DFT results

gaseous HfCl4(PH3), name: tetrachloro(phosphine)hafnium by ωB97X-D3(BJ) → net Hirshfeld charge on the Hf atom 0.55 e, least positive Hirshfeld partial charge among the chlorine atoms -0.20 e, highest net charge on an individual chlorine atom from Hirshfeld population analysis -0.19 e, Hirshfeld fragment charge q(phosphine) 0.23 e
β-Si3N4, Zn_Si defect, defects of charge -2 at 1×10²⁰ cm⁻³, no scattering by free electrons or holes, mean over crystal directions by r²SCAN + T-matrix and Boltzmann transport (remark: this method missed its lab check on dopants that give free carriers; the defect's scattering is probably a little low; may not be converged in the phonon mesh; this method makes the pure crystal's conductivity far too high) → lattice thermal conductivity at 300 K with defect scattering from force-constant changes only 105 W/(m·K)
(Li, Ta)-codoped w-AlN with Li on 16.7% and Ta on 16.7% of cation sites, cell and ions relaxed to zero stress, single Al32Li8Ta8N48 SQS cell by r²SCAN (remark: the same calculation in r2SCAN+rVV10 missed its lab check; functionals disagree widely) → thickness coupling coefficient kt² 24.5 %
amorphous SiO2 surface with 4.1 OH groups per nm², band of the Si-O stretch of OH bonded to Si (mixed with the bend of OH bonded to Si; the higher in wavenumber of 2 such; one mode per cell) at the reacting site before the step O-H* + O-SiH3* → (O)2SiH2* + H2 (earlier: SiH3(NiPr2) binds at O-H and loses NiPr2 as HNiPr2), simulation cell of 1.5 nm² by rev-vdW-DF2 (remark: one small patch, and a learned potential made the glass) → mean bond distance of the stretching bonds 1.609 Å
bare Mo(110), phenol adsorbed, 1.12 nm² cell, gas at 10 Pa by transition-state theory on r²SCAN+rVV10 → log10 of the equilibrium site occupancy (fraction of sites) by the intact molecule at 250 °C, neglecting reactions 0.0
Y2Si2O7 with an amorphous structure, reaction Si-O + H2O → Si-OH + H-O of one molecule with one Si-O bond, for one 1.57 Å Si–O bond chosen for a low-energy transition state, attacked Si bonded to 4 O, leaving O bonded to 1 Si and 1 Y with a bond angle of 139° by rev-vdW-DF2 on r²SCAN+rVV10 geometries (remark: not checked against measurements; a learned potential made the glass; other bonds change too; the search is unsure in glasses with a metal; includes a lasting rearrangement of the glass) → ΔE(free molecule + empty glass → pre-reaction complex) -0.91 eV
V_O with 2 added F near the a-Al2O3/a-InGaZnO4 interface, z = 2.0 Å into amorphous Al2O3, with z = 0 at interface 1 by r²SCAN (remark: one site in one model; shallow levels aren't counted) → stable charge state across the a-InGaZnO4 band gap 0.00 e
bare TiN(100) slab, reaction [C5H7O2]* + Ru(PhEt)(Et-chd) → [C5H7O2]Ru(PhEt)* + Et-chd (Ru(PhEt)(Et-chd) = (1-ethyl-1,4-cyclohexadiene)(ethylbenzene)ruthenium) at a full inhibitor layer of acetylacetone (enol) (bound by Hacac → C5H7O2* + ½ H2; 3.4 per nm²), less one molecule per cell,, 1.78 nm² supercell, gas pressure 10 Pa by transition-state theory on r²SCAN+rVV10 (remark: not checked against measurements; a higher saddle may lie on the way; from a constrained structure, not a true saddle; with estimated vibrations) → log10 of the probability of reaction per gas-surface collision at 250 °C -21.2
baddeleyite-type hafnium dioxide, Tc on the Hf site, net magnetization 3 μB (q = 0), 2 μB (q = -1) by r²SCAN (remark: the host also self-traps holes; such values missed their lab check) → emission FWHM at 0 K for hole capture in charge state -1 0.50 eV
gas-phase dissociative electron attachment e⁻ + Rh(EtCp)(CO) → Rh(CO)⁻ + EtCp by PBE0-D3(BJ)//ωB97X-D3(BJ) (remark: not checked against measurements; a ground state's spin is unsure) → 0 K thermochemical limit for the reaction 1.76 eV
bare W(110), C atom (bonded to 2 H and C, and to 3 W of the surface) of intact adsorbed (2,4-dimethylpentadienyl)(ethylcyclopentadienyl)ruthenium, coverage 0.88 per nm² by r²SCAN ΔSCF on r²SCAN+rVV10 geometries (remark: not checked against measurements; partly dissociated, with a bond stretched by over 18%) → core-level C 1s binding-energy shift (relative to C bonded to 2 H, C and Ru in gaseous Ru(EtCp)(dmpd), after adding the adsorbate-free surface's work function) 0.65 eV, initial-state part of the C 1s shift (relative to C bonded to 2 H, C and Ru in gaseous Ru(EtCp)(dmpd), after adding the adsorbate-free surface's work function) 3.16 eV, final-state (screening) part of the C 1s shift (relative to C bonded to 2 H, C and Ru in gaseous Ru(EtCp)(dmpd), after adding the adsorbate-free surface's work function) -2.51 eV
amorphous oxide of In and Zn in the atomic ratio 1:1, O atom (bonded to 3 In and 1 Zn; 3.54 Å from the defect) at interstitial H (charge +1; as a hydroxyl; nearest metals Zn at 2.4 Å, Zn at 2.6 Å, In at 2.6 Å, In at 2.8 Å and In at 3.0 Å) by r²SCAN (remark: not checked against measurements; a learned potential made the glass; without the cell's charged background, about 0.2 eV higher per unit of positive charge; with the core hole its sign may differ) → O 1s binding energy shift without final-state effects, relative to the O average in the defect-free film -0.36 eV, initial-state O 1s core-level shift (CLS) from the same atom's binding energy in the pristine structure 0.09 eV
InGaZnO4 [P2/m, monoclinic], Cr_Ga defect, Ga and Zn ordered in rows, charge 0, spin 3/2, about Cs symmetry, nucleus: Ga with 5 O at 1.86 to 2.20 Å, 3.36 Å from the atom with the most spin, mean of 2 alike by DD-PBE0 on HSE06 geometries → C_Q(⁶⁹Ga) 13.8 MHz, local spin population from Voronoi analysis 0.007 electrons
wurtzite GaN alloyed with Gd at 8.33% of the cation sites, (0001) film, biaxial strain ε = -1%, one Ga44Gd4N48 quasirandom cell, lowest-lying unconstrained +P to −P path found, 48 f.u. by HSE06 on r²SCAN+rVV10 geometries (remark: 4f levels left out) → theoretical band gap (at the transition state) 3.08 eV
reactant complex of the gas-phase oxidative addition Rh(acac)(CO) + SiH2Cl2 → Rh(SiH2Cl)(acac)Cl(CO), singlet; acac: acetylacetonate by PBE0-D3(BJ)//ωB97X-D3(BJ) (remark: not checked against measurements) → 298 K enthalpy referenced to the isolated reactants -85.5 kJ mol⁻¹
SiO2/4H-SiC (polar faces), C vacancy with 3 N in place of 3 Si beside it (charge +3; 3.7 Å into the 4H-SiC from the interface at the Si face (0001) of 4H-SiC; nearest its centre are C at 1.8 Å, N at 2.3 Å and Si at 2.4 Å) in a stack by PBEsol on HSE06 geometries (remark: atoms' shifts narrowly missed their lab check; one small model of the interface; includes a wider rearrangement of the stack; atoms move off their sites) → defect-induced initial-state C 1s core-level shift for one atom 5.2 Å from the defect center 0.84 eV, defect-induced initial-state C 1s core-level shift for one atom 6.3 Å from the defect center 0.63 eV